Computed values

Within GFN1-xTB (tight binding), Al4P3As in Pmm2 is found to have a bulk modulus K of 70 GPa.